With HSE06, we obtain for SrCaGaSi in Amm2 a density of states within about 0.4 eV of the Fermi level of 0.281 states/eV per atom.
Calculations on Cd2Ge4Mn3Re3 in Cmmm, orthorhombic with r2SCAN yield a density of states within about 0.4 eV of the Fermi level of 0.527 states/eV per atom, a spin polarisation near the Fermi level of -39.47 %, a shear modulus (Hill average) of 64.76 GPa, a Young's modulus (Hill average) of 167.6 GPa, a largest spin moment on one atom of 3.606 μB and a Poisson's ratio (Hill average) of 0.294.
Calculations on Cd4SnGe3As8 in I-4m2 with PBEsol yield a density of states within about 0.4 eV of the Fermi level of 0.218 states/eV per atom and an energy of mixing from CdGeAs2 and CdSnAs2 in the P-4m2 structure of 3.838 meV/atom.
Calculations on GeMo2Si7W2 in Cm, monoclinic with vdW-DF3-opt1 yield a density of states within about 0.4 eV of the Fermi level of 0.138 states/eV per atom.
With PBEsol, we obtain for a substitutional Sr impurity at the Ba site (8-fold site) in Ba3Sn2Zn2 in C2/m, monoclinic (substitution level 1/12) a density of states within about 0.4 eV of the Fermi level of 0.667 states/eV per atom.
Calculations on a substitutional Ga impurity at the Si site (5-fold site) in Ca2Pd4Si3Sn in P-4m2, tetragonal (substitution level 1/12) with HSE06 yield a density of states within about 0.4 eV of the Fermi level of 0.379 states/eV per atom.
With LDA, we obtain for TiMo7 in R-3m a density of states within about 0.4 eV of the Fermi level of 0.536 states/eV per atom.
Calculations on a substitutional Cl impurity at the N site in rock-salt InN (substitution level 1/16) with PBEsol yield a density of states within about 0.4 eV of the Fermi level of 0.084 states/eV per atom.
Calculations on Zr substituting for W in delta-WN in P-6m2 (1 in 18) with PBEsol yield a density of states within about 0.4 eV of the Fermi level of 0.488 states/eV per atom.
With PBEsol, we obtain for a substitutional Pd impurity at the Ni site (6-fold site) in BNi4Yb in P6/mmm, hexagonal (substitution level 1/24) (remark: doubtful: the cells may be in different spin or electronic states, so their differences needn't come from the stated change) a density of states within about 0.4 eV of the Fermi level of 2.861 states/eV per atom and a net spin moment of the cell of 0.405 μB.
Calculations on AuBa2Sn3 in Fmmm, orthorhombic with optB88-vdW yield a density of states within about 0.4 eV of the Fermi level of 0.410 states/eV per atom.
Calculations on a neutral Mg vacancy in MgNY2 in P63/mmc, hexagonal (supercell size: 32 atoms) with HSE06 yield a density of states within about 0.4 eV of the Fermi level of 0.705 states/eV per atom.
With HSE06, we obtain for a substitutional Fe impurity at the Ni site (site 1 of 2) in Ni2P3Zr2 in P-1, triclinic (substitution level 1/8) a density of states within about 0.4 eV of the Fermi level of 0.337 states/eV per atom.
Calculations on Bi2CaNbO8 in Cmmm, orthorhombic with r2SCAN+D3(BJ)-ATM yield a density of states within about 0.4 eV of the Fermi level of 0.154 states/eV per atom.
With r2SCAN, we obtain for a substitutional Mo impurity at the Mn site in Ge2MnZr in P4/nmm, tetragonal (substitution level 1/8) (remark: doubtful) a density of states within about 0.4 eV of the Fermi level of 0.464 states/eV per atom, a spin polarisation near the Fermi level of 12.14 %, a net spin moment of the cell of 22.4 μB and a largest spin moment on one atom of 3.731 μB.
With HSE06, we obtain for a neutral Ca vacancy (next to 6 Ca and 6 Sr) in Ca4LaSr2 in P3m1, trigonal (supercell size: 28 atoms) a density of states within about 0.4 eV of the Fermi level of 1.118 states/eV per atom.